crystal & symmetry & functional & remark & formation energy [eV per atom] \\
\hline
BaSrNiH$_{4}$ (barium strontium nickel hydride) & Cmcm & r2SCAN & - & -0.44 \\
Ni2Fe2CoPd2 & Pm & TM & doubtful: it includes the strain energy of another functional's geometry & 0.07 \\
intermetallic BaIr$_{2}$Sn$_{2}$ & Fddd & r2SCAN & - & -0.45 \\
CGeSi3 & Imm2 & SOGGA & - & 0.15 \\